First-principles data

crystal, symmetry, case, method, result
BaPd₅, "P6/mmm, No. 191", "Ag_Pd (6-fold site), 1 in 30", r2SCAN meta-GGA, lattice constant a 5.548 Å; lattice constant c 4.369 Å; mean distance from the doped site to its 6 nearest neighbours 2.737 Å; change in volume per atom 0.467 %
Ca₂MnNi₃As₄, "C222, No. 21", "Sc_Ca, 1 in 6", r2SCAN meta-GGA, lattice constant a 5.824 Å; lattice constant b 5.829 Å; lattice constant c 9.810 Å; mean distance from the doped site to its 16 nearest neighbours 3.143 Å; change in volume per atom -1.202 %